Task: estimate the HISS result for Ba2ZrMoO6 (I4/mmm).
Answer: largest spin moment on one atom 1.284 μB

Task: estimate the r2SCAN result for a (101)-oriented tetragonal Rb<sub>2</sub>OsCl<sub>4</sub>Br<sub>2</sub> surface (I4/mmm) (11.6 Å film).
Answer: largest spin moment on one atom 1.573 μB

Task: estimate the vdW-DF result for rhombohedral ZnIrF<sub>6</sub> (R-3).
Answer: largest spin moment on one atom 0.661 μB

Task: estimate the r2SCAN result for monoclinic CaFeO<sub>2</sub>Cl (C2/m) (remark: not the ground state).
Answer: largest spin moment on one atom 3.925 μB